Computed values

r2SCAN+U predicts that monoclinic CrMnLi₂O₄ (space group C2/c) has an electron DOS effective mass of 5.6 m₀, a conduction-band effective DOS at 300 K of 3.3e+20 cm⁻³, a separation between the lowest conduction band and the next one of the same spin of 1.23 eV, a hole effective mass mp* of 2.6 m₀, a density-of-states mass md* for holes of 6.1 m₀ and an effective density of states at the valence band edge at 300 K of 3.8e+20 cm⁻³. r2SCAN predicts that rhombohedral Ga₁₂Rh₆La (space group R-3m) has an interband ε2 at 0.5 eV of 71, an interband ε2 at 0.75 eV of 40, an interband ε2 at 1 eV of 35, an interband ε2 at 1.25 eV of 31, an interband ε2 at 1.5 eV of 23 and an interband ε2 at 2 eV of 18. r2SCAN predicts that TiNi5Pt6 (space group Cmmm) has a N(EF) with SOC of 0.82 per eV per atom and an E_coh (SOC) of 5.22 eV atom⁻¹. r2SCAN+rVV10 predicts that tetragonal Ba₄TeSe₃ (space group I4/mmm) has an electron DOS effective mass of 0.71 m₀, a conduction-band effective DOS at 300 K of 1.5e+19 cm⁻³, an energy separation between the two lowest conduction bands of 0.00 eV, a hole effective mass mp* of 0.74 m₀, a density-of-states mass md* for holes of 2.0 m₀ and an effective density of states at the valence band edge at 300 K of 7.2e+19 cm⁻³.